Compound  Space group  Case  Functional  Remark  Result
[MgF(H2O)5]⁺ in aqueous solution  -  octahedral, singlet  B3LYP-D4/C-PCM with no outer waters  -  highest harmonic frequency 3841 1/cm
amorphous Ga2O3  -  O atom (neighbours Ga at 1.89 Å (which has 4 O), Ga at 1.89 Å (4 O), Ga at 1.90 Å (3 O); 2.52 Å from the defect) at an O vacancy holding one H (charge 0; as H on metal; the missing O was bonded to 3 Ga; nearest metals Ga at 1.7 Å, Ga at 1.9 Å, Ga at 2.5 Å, Ga at 3.3 Å and Ga at 3.3 Å)  HSE06 on r2SCAN geometries  a learned potential made the glass; this form is never the stable one in HSE06  s-channel spin population in the atom's projector augmented-wave sphere 0.007 electrons; np↑ − np↓ within the atomic PAW sphere 0.043 electrons
the reaction MoO(CH3)F3* → MoOF3* + CH3* on Mo(110)  -  -  RPBE//rev-vdW-DF2  -  activation energy from the adsorbed reactant 0.36 eV
CH2OH* → CH2* + OH* on Al/Rh-terminated RhAl(110)  -  -  rev-vdW-DF2  -  length of the breaking C-O bond in the transition state 2.14 Å; imaginary frequency of the transition state (magnitude, rigid slab) 239 1/cm; net Bader charge of the adsorbate at the transition state -0.73 e; zero-point energy correction to the forward activation energy -0.10 eV
m-HfO2(-111), initially bare, θ(HBr) = 1.5 nm⁻²  -  1.31 nm² cell  r2SCAN+rVV10  -  avg. Bader partial charge prior to modification, surface Hf binding 1 added Br 2.69 e; mean net atomic charge (Bader) after modification, surface Hf with 1 added Br neighbors 2.67 e; average initial length of the Hf–O back bonds left unbroken by the modification, for surface Hf atoms that bond to 1 added Br 2.098 Å; mean Hf–O back-bond length after modification, intact back bonds of surface Hf bonded to 1 added Br 2.147 Å
amorphous InGaZnO4  -  O atom (bonded to 2 In and 1 Zn; 3.67 Å from the defect) at an O vacancy holding one H (charge -1; as H on metal; the missing O was bonded to 1 In, 1 Ga and 1 Zn; nearest metals Ga at 1.4 Å, In at 1.7 Å, Zn at 2.2 Å, Zn at 3.3 Å and In at 3.5 Å)  r²SCAN  such values missed their lab check; a learned potential made the glass; metals trap two of the electrons, and in HSE06 such forms are almost never as stable as charge +1  C_Q(¹⁷O) 4.59 MHz; quadrupole asymmetry parameter η 0.81
HfCl4* on m-ZrO2(001) fluorinated with 7.5 bridging F per nm²  -  coverage 0.93 per nm², intact  ωB97M-V//r2SCAN+rVV10  not checked against measurements  adsorption energy (negative if bound) -2.58 eV
Me2AlCl on silicon(100)-(2×1) with one Cl atom on each dimer atom  -  coverage 0.85 per nm², intact  r2SCAN+rVV10  at best metastable, as a reacted form is lower in r2SCAN+rVV10  d_min(Al_ads-Cl_surf) 2.84 Å; largest Al-Cl bond length change, adsorbed minus free molecule 0.012 Å
amorphous Ta2O5 with 4.7 OH per nm²  -  reaction O-H* + MoCl5 → O-MoCl4* + HCl at a full inhibitor layer of acetic acid (bound by AcOH + OH* → C2H3O2* + H2O; 3.9 per nm²), less one molecule per cell,, 1.27 nm² cell, gas at 10 Pa  transition-state theory on HSE06-D3(BJ)//r2SCAN+rVV10  not checked against measurements; one patch of a glass that a learned potential made; the slab has a lower form; with estimated vibrations  log10 of the net turnover frequency in s⁻¹ at 250 °C, neglecting competing reactions 3.8; log10 of the net turnover frequency in s⁻¹ at 400 °C, neglecting competing reactions 4.1; log10 of the net turnover frequency in s⁻¹ at 550 °C, neglecting competing reactions 4.0
Al2Mg  I41/amd, tetragonal  -  r2SCAN + Boltzmann transport  this method missed its lab check  electron mean free path λ along a at 295 K, from the ρλ product and the phonon-limited resistivity 13.6 nm; EMFP at 295 K, ∥ c (ρλ product / phonon-limited resistivity) 12.9 nm; electron mean free path along [100], weighted by contribution to the current, at 295 K 14.3 nm; λe along c (current-weighted, T = 295 K) 13.9 nm
In2O3:Sc (Ia-3, [Sc] = 9.5×10²⁰ cm⁻³, 3.12% of In sites)  -  periodic array of neutral dopants, site beside 6 O, at the undoped r2SCAN lattice, site symmetry 2, no spin-orbit coupling  r²SCAN  the same calculation in HSE06 missed its lab check; another form is close in energy, and other methods may prefer it  theoretical doping-induced band gap change between the host-like band edges 0.096 eV
gaseous Ru(acac)(CO)  -  name: (acetylacetonato)(carbonyl)ruthenium  ωB97M-V//ωB97X-D3(BJ)  -  Ru 4d weight in the hole orbital created by vertical ionization 88 %; C 2p weight in the hole orbital created by vertical ionization 6 %; O 2p weight in the hole orbital created by vertical ionization 5 %; RMS radius of the orbital vacated by vertical ionization 1.3 Å
clean (111) surface of iridium  -  intact adsorbed RuCp2, coverage 0.98 per nm²  r2SCAN on r2SCAN+rVV10 geometries  partly dissociated, with a bond stretched by over 18%; at best metastable, as a reacted form is lower  work function after adsorption 3.85 eV
thermal ALD of Al3Ti on Al-terminated Al3Ti(110) from Ti(CH3)2Cp2, then AlCl3, then H2  -  doses: 10 Pa for 2 s then 100 Pa for 10 s then 100 Pa for 10 s, with 5 s purges  a mean-field microkinetic model on rev-vdW-DF2 (worse than guessing on published processes)  this model missed its lab check; the model has no sink for the precursor's carbon, so any that stays limits growth; saturation is unsure, as dense layers rebuild the surface; etching, with solid TiC favoured; that may be false, as this functional puts deposition too far uphill  net Al GPC at 300 °C -1.8 atoms/nm²; net Ti GPC at 300 °C -0.61 atoms/nm²
gas-phase reaction RuCpEt(CO)2 + H2O → RuCp(OH)(CO)2 + C2H6  -  -  PBE0-D3(BJ)  -  absolute value of the TS imaginary frequency 924 1/cm; O-H distance of the breaking bond at the TS 1.404 Å; Ru-C distance of the breaking bond at the TS 2.359 Å; forming C-H bond length in the transition state 1.281 Å; forming Ru-O bond length in the transition state 2.122 Å
H-terminated AlN(0001)  -  reaction Mg(C5H5)2(g) + H* → MgC5H5* + C5H6(g) (exchange with a surface group; the molecule's C atom bonds to the surface group's H atom, and the rest of the molecule stays on the surface) at a surface Al atom, H on three top atoms in four, 1.00 nm² cell  r2SCAN+rVV10  -  zero-point correction to the activation barrier (from an intermediate) 0.02 eV; ZPE contribution to the saddle-point energy relative to the separated reactants 0.04 eV; ΔZPE_ads before reaction 0.00 eV
PtLi  P-6m2, hexagonal  averaged over orientations, single crystal with fully diffuse surfaces  r2SCAN + a Boltzmann size-effect model  not checked against measurements; its bulk resistivity comes from a calculation that missed its lab check  ρ_film (5 nm, 295 K) 21.4 μΩ·cm; ρ_film (10 nm, 295 K) 14.3 μΩ·cm; ρ_film (20 nm, 295 K) 10.4 μΩ·cm; ρ_film (50 nm, 295 K) 7.77 μΩ·cm
wurtzite GaN alloyed with Lu at 8.33% of the cation sites  -  (0001) film at +2% biaxial strain, one quasi-random Ga44Lu4N48 cell  LDA  not checked against measurements  longitudinal acoustic velocity along c (open circuit) 7.06 km/s
cubic Y2O3  Ia-3  N on O's site next to a vacancy of O, charge +1, atom: N with 4 Y at 2.17 to 2.47 Å, part of the defect  r²SCAN  -  N Bader charge q (ground state) -1.90 e
silanol-terminated SiO2(101) in the α-cristobalite structure, αOH = 4.9 OH/nm² (single silanols only)  -  reaction O-H* + HfCp2Me2 → O-Hf(C5H5)2Me* + CH4 (first ligand exchange), 1.63 nm² cell  transition-state theory on HSE06-D3(BJ)//r2SCAN+rVV10  r2SCAN+rVV10 missed its lab check on barriers  lg(k/s⁻¹), adsorbed state → TS, at 100 °C 7.3; lg(k/s⁻¹), adsorbed state → TS, at 200 °C 8.3; lg(k/s⁻¹), adsorbed state → TS, at 300 °C 8.9; lg(k/s⁻¹), adsorbed state → TS, at 400 °C 9.3
SrGaSn  P63/mmc  r2SCAN structure  r2SCAN with spin–orbit coupling  -  mean Fermi velocity vF 5.20 ×10⁵ m/s
amorphous Ga-Zn-O with Ga:Zn = 1:1  -  O atom (bonded to 1 Ga and 3 Zn at 1.92 to 2.05 Å), defect-free, quenched sample 1  HSE06 on r2SCAN geometries  such values missed their lab check; a learned potential made the glass  C_Q(¹⁷O) 1.98 MHz
pristine TiN(100)  -  reaction [C6H6N]* + Mo(C6H6)2 → [C6H6N]Mo(C6H6)* + C6H6 at a full inhibitor layer of aniline (bound by aniline → C6H6N* + ½ H2; 4.5 per nm²), less one molecule per cell,, 1.78 nm² cell  rev-vdW-DF2//r2SCAN+rVV10  not checked against measurements; a structure isn't fully relaxed; an unconfirmed saddle; other bonds change too  transition-state energy relative to the separated reactants 1.35 eV
the aqueous cleavage of the Si-Si bond of SiH-Si across the dimer of a nine-atom cage cut from Si(100) and capped with H (a cluster model of silicon) by HF  -  3 further explicit waters, etchant at 1 mol/L, direct path with no adduct  ωB97M-V/SMD//B3LYP-D4  this method missed its lab check; rough, as its top isn't a saddle  Gibbs energy of activation at 25 °C taken as the largest increase from the reactants or any preceding minimum 94.6 kJ mol⁻¹; log₁₀(k_TST/s⁻¹) per bond (25 °C, [etchant] = 1 M) -3.8; log k2 (Eyring, per bond, k2 in M⁻¹ s⁻¹, 25 °C, infinite dilution) -3.8